DFT results

When Hf3V8W (P3m1) is calculated with DFT-r2SCAN, the ε_2 at 0.5 eV excluding the intraband (Drude) term is 106, the ε_2 at 0.75 eV excluding the intraband (Drude) term is 64, the ε_2 at 1 eV excluding the intraband (Drude) term is 45, the ε_2 at 1.25 eV excluding the intraband (Drude) term is 39, the ε_2 at 1.5 eV excluding the intraband (Drude) term is 38 and the ε_2 at 2 eV excluding the intraband (Drude) term is 33.